Formula & Space group & Method & Result \\
\hline
Fe6Co & C2/m & r2SCAN & formation energy -0.08 eV per atom \\
CsPuGeSe3 & P21/m & r2SCAN+rVV10 & zz component of the Cs electric-field-gradient tensor in its principal axis system -6.73 ×10²¹ V/m²; Cs quadrupolar asymmetry parameter ηQ 0.70; unsigned quadrupole coupling constant (QCC) of Cs 0.558 MHz; position of the highest-frequency peak in the cesium NQR spectrum 0.113 MHz; zz component of the Ge electric-field-gradient tensor in its principal axis system -8.55 ×10²¹ V/m²; Ge quadrupolar asymmetry parameter ηQ 0.30 \\
Hf4Zn2Al5 & P2/m & r2SCAN & plasma frequency ωp 2.95 eV; rms band velocity at the Fermi level 3.78 ×10⁵ m/s; bulk resistivity × electron mean free path 23.1 ×10⁻¹⁶ Ω m²; lowest Drude plasma frequency 2.20 eV; max. plasma freq. 3.70 eV; resistivity × MFP along the best axis 15.0 ×10⁻¹⁶ Ω m² \\
LaGeI & P-3m1 & r2SCAN+rVV10 & ε1 at 633 nm 2.1; absorptive part ε2 of the complex permittivity for 633 nm light 8.0 \\
Pd8GaTe2 & Immm & r2SCAN & absorptive part of the interband relative permittivity at 3 eV 11; absorptive part of the interband relative permittivity at 5 eV 6.1 \\
CsTlBeBr4 & P21/m & r2SCAN shifted to the HSE06 gap + spin-orbit coupling & nb(589 nm) 1.93; n(589 nm) nearly ⊥ ab 1.97; real part of the refractive index at 589 nm with the electric field 6° off the a axis 1.99 \\
Mn2WO5 & C2/c & r2SCAN+U & bulk modulus K 148 GPa \\
beta-Ba3Ge4 & - & r2SCAN & ratio of bulk to shear moduli (K/G) 1.76; longitudinal sound velocity 3.40 km s⁻¹; transverse acoustic velocity 1.93 km s⁻¹; average sound velocity 2.15 km s⁻¹; Debye temperature 201 K; glass limit of κ_lat 0.40 W m-1 K-1 \\